Computed values

## otherwise H-terminated Si(111), band of the symmetric Si-Cl stretch of Cl bonded to Si (mixed with the Si-Si stretch of SiH bonded to two Cl and Si; one mode per cell) at the reacting site after the step SiH2Cl2(g) → SiHCl2* + H* (at two neighbouring top atoms (bare Si and bare Si)), slab model with a cell area of 1.2 nm²
GGA-PBEsol results
remark: the product may have lower forms
harmonic wavenumber: 525 cm-1

## α-cristobalite SiO<sub>2</sub>(101) surface with 4.9 single silanol groups per nm², band of the O-H stretch of hydrogen-bonded OH bonded to Si (the higher in wavenumber of 2 such; one mode per cell) at the reacting site after the step O-H* + HfCp(NMe2)3 → O-Hf(C5H5)(NMe2)2* + HNMe2, slab model with a cell area of 1.6 nm²
r2SCAN+rVV10 results
remark: such values missed their lab check in r2SCAN+rVV10; the product may have lower forms
harmonic wavenumber: 3538 cm-1
harmonic wavenumber with D in place of H: 2578 cm-1

## hydroxylated α-Al<sub>2</sub>O<sub>3</sub>(0001) surface with 15.3 bridging OH groups per nm², band of the bend of OH bonded to two Al (the higher in wavenumber of 2 such; one mode per cell) at the reacting site before the step O-H* + SiH2Cl2 → O-SiH2Cl* + HCl, slab model with a cell area of 1.4 nm²
r2SCAN+rVV10 results
remark: such values missed their lab check in r2SCAN+rVV10
harmonic wavenumber: 924 cm-1
harmonic wavenumber with D in place of H: 699 cm-1

## (0001)-oriented β-Si<sub>3</sub>N<sub>4</sub> with 6.0 NH<sub>2</sub> and 6.0 NH surface species per nm², band of the rock of NH2 bonded to Si (the highest in wavenumber of 3 such; one mode per cell) at the reacting site after the step N-H* + Hf(NMe2)4 → N-Hf(NMe2)3* + HNMe2, slab model with a cell area of 1.5 nm²
r2SCAN+rVV10 results
remark: such values missed their lab check in r2SCAN+rVV10; the product may have lower forms
harmonic wavenumber: 924 cm-1

## clean Mo(110), band of the rock of CH3 bonded to C (mixed with the C-C stretch of CH3 bonded to C; the lower in wavenumber of 2 such; one mode per cell) at the reacting site after the step EtSH → SEt* + H* (EtSH dissociates at a bond to H), slab model with a cell area of 1.1 nm²
r2SCAN+rVV10 results
remark: such values missed their lab check in r2SCAN+rVV10; the product may have lower forms
harmonic wavenumber: 967 cm-1
harmonic wavenumber with D in place of H: 746 cm-1

## baddeleyite-type HfO<sub>2</sub>, Si<sub>Hf</sub>–H<sub>i</sub>, charge +1, C1 symmetry, local vibrational mode: the 2nd highest of 6, a bend or wag of H across its bond to O
PBEsol at r2SCAN's lattice results
harmonic wavenumber: 1091 cm-1

## 4H-SiC (space group P63mc), B on C's site next to interstitial F, 4H polytype, charge 0, Cs symmetry, local vibrational mode: the 2nd highest of 2, in a phonon gap
r²SCAN results
remark: its lab check passed, but had no case like this
harmonic wavenumber: 681 cm-1
harmonic wavenumber (¹⁰B in place of ¹¹B at the defect's B): 689 cm-1
harmonic wavenumber (¹³C in place of ¹²C at a nearby C): 673 cm-1

## H–Ge(100)(2×1) with one Ge–H bond per dimer atom, band of the C-H stretch of CH3 bonded to N (the lower in wavenumber of 2 such; 2 modes per cell) at the reacting site after the step Ge-H* + SiMe3(NMe2) → Ge-NMe2* + SiHMe3, slab model with a cell area of 1.3 nm²
GGA-PBEsol results
remark: the product may have lower forms
harmonic wavenumber (intensity-weighted mean): 2844 cm-1